Simulation summary

With r2SCAN, we obtain for amorphous Fe74P18B8 (remark: a learned potential made the glass; this method failed its lab check) a vibrational thermal conductivity κ_vib (300 K) of 0.88 W/m·K. With r2SCAN+rVV10, we obtain for glassy (SiO2)0.668(Li2O)0.332 (remark: a learned potential made the glass) a κ_min (Cahill-Pohl, 300 K) of 1.2 W/m·K, a Cahill-Pohl lower limit to the thermal conductivity at high T of 1.4 W/m·K, a v_L of 5.99 km/s and a transverse acoustic velocity of 3.44 km/s. Calculations on amorphous As41Ge28Te24Se7 with r2SCAN with HSE06's shift (remark: a learned potential made the glass) yield a refractive index at a wavelength of 1550 nm of 4.388. With r2SCAN+rVV10, we obtain for amorphous Ta67Ti13Ge12Hf8 oxide (remark: a learned potential made the glass) a harmonic c_V at 500 K of 0.389 kJ/(kg K) and a harmonic c_V at 600 K of 0.404 kJ/(kg K). With r2SCAN+rVV10, we obtain for glassy Si0.74Ge0.16Sr0.1O1.9 (remark: a learned potential made the glass) a dens. of 2.787 g/cc, a Young's modulus of 65.869 GPa, a mean cation coordination number of 4.303, a mean bond distance of 1.791 Å and an energy of formation of -2.807 eV/atom. Calculations on glassy As38Se62 with r2SCAN+rVV10 (remark: a learned potential made the glass; this method failed its lab check; its conductivities tend to be low) yield a κ_AF(100 K) of 0.138 W/m·K, a κ_AF(150 K) of 0.147 W/m·K, a κ_AF(200 K) of 0.151 W/m·K, a κ_AF(250 K) of 0.153 W/m·K, a κ_AF(400 K) of 0.156 W/m·K and a κ_AF(500 K) of 0.156 W/m·K. Calculations on Ti replacing Te in glassy O0.6667Te0.3333 (site average) with HSE06 (remark: this method failed its lab check; a learned potential made the glass; only 2 of 6 sites gave a value) yield a Hubbard correlation energy U_eff of the center with charge -1 of -0.53 eV. Calculations on glassy Si0.51Y0.42Sc0.07OxNy (N/(N+O) = 0.27) with r2SCAN (remark: a learned potential made the glass) yield a ΔE_f of -2.802 eV/atom. Calculations on glassy Ge16S43Sb19Te22 with r2SCAN+rVV10 (remark: a learned potential made the glass; its conductivities tend to be high) yield a κ_min (Cahill-Pohl, 300 K) of 0.28 W/m·K, a Cahill-Pohl lower limit to the thermal conductivity at high T of 0.29 W/m·K, a v_L of 2.39 km/s and a transverse acoustic velocity of 1.32 km/s. Calculations on glassy Ge35Sb20Se45 with r2SCAN with HSE06's shift (remark: a learned potential made the glass) yield a refractive index at a wavelength of 1550 nm of 3.937. With r2SCAN+rVV10, we obtain for glassy Sn0.44Zn0.3Si0.14In0.12O1.64 (remark: a learned potential made the glass) a mass density ρ_m of 5.77 g/cc. Calculations on glassy Sn0.8Ge0.14Zn0.06O1.94 with r2SCAN+rVV10 (remark: a learned potential made the glass) yield a harmonic c_V at 100 K of 0.162 kJ/(kg K), a harmonic c_V at 150 K of 0.243 kJ/(kg K), a harmonic c_V at 200 K of 0.307 kJ/(kg K), a harmonic c_V at 250 K of 0.355 kJ/(kg K), a harmonic c_V at 300 K of 0.391 kJ/(kg K) and a harmonic c_V at 400 K of 0.437 kJ/(kg K). With r2SCAN+rVV10, we obtain for glassy Al0.52B0.48OxNy (N/(N+O) = 0.49) (remark: a learned potential made the glass) a dens. of 2.656 g/cc, a Young's modulus of 138.691 GPa, a mean cation coordination number of 3.693, a mean bond distance of 1.683 Å and an energy of formation of -1.976 eV/atom. Calculations on amorphous Si92Ta8 oxynitride with 38% N with a learned potential yield a dens. of 3.118 g/cc, a number of atoms per unit volume of 76.665 atoms/nm³ and a mean cation coordination number of 4.070. With r2SCAN with HSE06's shift, we obtain for glassy Sb23Se16Te61 (remark: a learned potential made the glass) a refractive index at a wavelength of 1550 nm of 4.833. With r2SCAN+rVV10, we obtain for glassy B0.37H0.32C0.31 (2.208 g/cm3) (remark: a learned potential made the glass; the glass is under strong stress) a mean Born effective charge of boron of 0.81 e, a mean Born effective charge of carbon of -0.91 e and a mean Born effective charge of hydrogen of -0.09 e.